We ran r2SCAN+SOC on Ru2Si3 (Pbcn) (remark: The undoped crystal's own electrons and holes change the coefficient by 10 μV/K or more up to 10¹⁸ per cm³ at 900 K, and the second set's often at heavier doping and lower temperature too. Those values hang on the gap, and on giving electrons and holes the same relaxation time. HSE06 gives these bands a gap of 1.08 eV) and found that its σa/τ (undoped, 300 K) is 3.4e-06 ×10¹⁸ per Ω m s, its b-axis electrical conductivity per relaxation time σ/τ of the undoped material at 300 K is 9.6e-06 ×10¹⁸ per Ω m s and its relaxation-time-normalized electrical conductivity of the undoped crystal parallel to the c axis at 300 K is 5.9e-06 ×10¹⁸ per Ω m s.
When orthorhombic SiP is calculated with r2SCAN+SOC, the σa/τ (undoped, 600 K) is 1.3e-05 ×10¹⁸ per Ω m s, the b-axis electrical conductivity per relaxation time σ/τ of the undoped material at 600 K is 9.9e-06 ×10¹⁸ per Ω m s and the relaxation-time-normalized electrical conductivity of the undoped crystal parallel to the c axis at 600 K is 7.3e-06 ×10¹⁸ per Ω m s.
When CaYCuSeS2 (Cmcm) is calculated with HSE06+SOC, the σ/τ (undoped, 900 K) is 2e-05 ×10¹⁸ per Ω m s.
We ran r2SCAN+SOC on C11H9CuIN3O (P-1, #2) (remark: The undoped crystal's own electrons and holes change the coefficient by 10 μV/K or more up to 10¹⁹ per cm³ at 900 K, and the second set's often at heavier doping and lower temperature too. Those values, of which some even have their sign reversed, hang on the gap, and on giving electrons and holes the same relaxation time. r2SCAN usually makes a gap too narrow. HSE06 gives these bands a gap of 2.62 eV; The holes are so heavy that they may hop rather than move in bands, which the calculation assumes) and found that its σ/τ (undoped, 600 K) is 1.8e-05 ×10¹⁸ per Ω m s.
We ran r2SCAN+SOC on Ba2Ca2As2O (I4/mmm, #139) (remark: The undoped crystal's own electrons and holes change the coefficient by 10 μV/K or more up to 10¹⁸ per cm³ at 900 K, and the second set's often at heavier doping and lower temperature too. Those values hang on the gap, and on giving electrons and holes the same relaxation time. r2SCAN usually makes a gap too narrow. HSE06 gives these bands a gap of 0.97 eV) and found that its σ/τ (undoped, 300 K) is 1.6e-06 ×10¹⁸ per Ω m s.
We ran r2SCAN+SOC on calcium rhodium oxide (CaRh2O4) (Pnma, #62) (remark: The undoped crystal's own electrons and holes change the coefficient by 10 μV/K or more up to 10¹⁹ per cm³ at 900 K, and the second set's often at heavier doping and lower temperature too. Those values, of which some even have their sign reversed, hang on the gap, and on giving electrons and holes the same relaxation time. r2SCAN usually makes a gap too narrow. HSE06 gives these bands a gap of 2.76 eV; The holes are so heavy that they may hop rather than move in bands, which the calculation assumes) and found that its σa/τ (undoped, 600 K) is 7.4e-05 ×10¹⁸ per Ω m s, its b-axis electrical conductivity per relaxation time σ/τ of the undoped material at 600 K is 7.4e-05 ×10¹⁸ per Ω m s and its relaxation-time-normalized electrical conductivity of the undoped crystal parallel to the c axis at 600 K is 7.5e-05 ×10¹⁸ per Ω m s.
When cesium bismuth bromide (Cs3Bi2Br9) (P-3m1, #164) is calculated with r2SCAN+SOC, the σ/τ (undoped, 900 K) is 4.4e-05 ×10¹⁸ per Ω m s.
We ran HSE06+SOC on Ba3SiO (Imma) and found that its σa/τ (undoped, 300 K) is 0.00090 ×10¹⁸ per Ω m s, its σa/τ (undoped, 600 K) is 0.091 ×10¹⁸ per Ω m s, its σa/τ (undoped, 900 K) is 0.62 ×10¹⁸ per Ω m s, its b-axis electrical conductivity per relaxation time σ/τ of the undoped material at 300 K is 0.0011 ×10¹⁸ per Ω m s, its b-axis electrical conductivity per relaxation time σ/τ of the undoped material at 600 K is 0.094 ×10¹⁸ per Ω m s and its b-axis electrical conductivity per relaxation time σ/τ of the undoped material at 900 K is 0.59 ×10¹⁸ per Ω m s.
When Hg4CdS5 (P3m1) is calculated with r2SCAN+SOC (remark: The undoped crystal's own electrons and holes change the coefficient by 10 μV/K or more up to 10¹⁹ per cm³ at 300 K, up to 10²⁰ at 600 K and up to 10²⁰ at 900 K, and the second set's often at heavier doping and lower temperature too. Those values, of which some even have their sign reversed, hang on the gap, and on giving electrons and holes the same relaxation time. r2SCAN usually makes a gap too narrow), the relaxation-time-normalized electrical conductivity of the undoped crystal parallel to the c axis at 300 K is 0.16 ×10¹⁸ per Ω m s, the relaxation-time-normalized electrical conductivity of the undoped crystal parallel to the c axis at 600 K is 0.64 ×10¹⁸ per Ω m s and the relaxation-time-normalized electrical conductivity of the undoped crystal parallel to the c axis at 900 K is 1.1 ×10¹⁸ per Ω m s.
When rubidium neodymium telluride (RbNdTe2) (R-3m, #166) is calculated with r2SCAN+SOC, the σa/τ (undoped, 600 K) is 3.4e-05 ×10¹⁸ per Ω m s and the relaxation-time-normalized electrical conductivity of the undoped crystal parallel to the c axis at 600 K is 1e-05 ×10¹⁸ per Ω m s.
We ran HSE06+SOC on barium indium arsenide (BaIn2As2) (P2/m, #10) and found that its σ3/τ (undoped, 300 K) is 9.4e-07 ×10¹⁸ per Ω m s.
When barium magnesium bismuth antimonide (Ba2MgBiSb) (Cmc21, #36) is calculated with r2SCAN+SOC (remark: The undoped crystal's own electrons and holes change the coefficient by 10 μV/K or more up to 10¹⁸ per cm³ at 900 K, and the second set's often at heavier doping and lower temperature too. Those values hang on the gap, and on giving electrons and holes the same relaxation time. r2SCAN usually makes a gap too narrow. HSE06 gives these bands a gap of 0.82 eV), the σa/τ (undoped, 300 K) is 2e-06 ×10¹⁸ per Ω m s, the b-axis electrical conductivity per relaxation time σ/τ of the undoped material at 300 K is 7.8e-07 ×10¹⁸ per Ω m s and the relaxation-time-normalized electrical conductivity of the undoped crystal parallel to the c axis at 300 K is 5.6e-07 ×10¹⁸ per Ω m s.
When PtO (P42/mmc) is calculated with HSE06+SOC, the σa/τ (undoped, 600 K) is 0.00092 ×10¹⁸ per Ω m s, the σa/τ (undoped, 900 K) is 0.038 ×10¹⁸ per Ω m s, the relaxation-time-normalized electrical conductivity of the undoped crystal parallel to the c axis at 600 K is 0.00041 ×10¹⁸ per Ω m s and the relaxation-time-normalized electrical conductivity of the undoped crystal parallel to the c axis at 900 K is 0.019 ×10¹⁸ per Ω m s.
When bismuth indium sulfide (BiInS3) (Pnma, #62) is calculated with HSE06+SOC, the σa/τ (undoped, 900 K) is 6.5e-05 ×10¹⁸ per Ω m s, the b-axis electrical conductivity per relaxation time σ/τ of the undoped material at 900 K is 0.00019 ×10¹⁸ per Ω m s and the relaxation-time-normalized electrical conductivity of the undoped crystal parallel to the c axis at 900 K is 9.2e-05 ×10¹⁸ per Ω m s.
We ran r2SCAN+SOC on zinc gallium oxide (Zn2Ga2O5) (R3m, #160) and found that its σa/τ (undoped, 900 K) is 0.00030 ×10¹⁸ per Ω m s and its relaxation-time-normalized electrical conductivity of the undoped crystal parallel to the c axis at 900 K is 0.00025 ×10¹⁸ per Ω m s.
When magnesium cadmium sulfide (MgCd4S5) (R3m, #160) is calculated with r2SCAN+SOC, the σa/τ (undoped, 900 K) is 7.9e-05 ×10¹⁸ per Ω m s and the relaxation-time-normalized electrical conductivity of the undoped crystal parallel to the c axis at 900 K is 5.8e-05 ×10¹⁸ per Ω m s.